{"formula": "CdCl₆RbV", "sg": "C2, No. 5", "xc": "r2SCAN+U+rVV10", "maximum integrated spin magnetization within an atomic sphere [μB]": 1.75}
{"formula": "Tl3RhF7", "sg": "P1", "xc": "r2SCAN+rVV10", "maximum integrated spin magnetization within an atomic sphere [μB]": 0.50}
{"formula": "B₂BaFe₂O₇", "sg": "R32, No. 155", "xc": "r2SCAN+U", "maximum integrated spin magnetization within an atomic sphere [μB]": 3.68, "energy difference E_non-AM − EAM between the most stable non-altermagnetic and altermagnetic orders [meV per magnetic atom]": -7.7}
{"formula": "K2AmTe3O12", "sg": "R-3m", "xc": "r2SCAN", "maximum integrated spin magnetization within an atomic sphere [μB]": 4.55}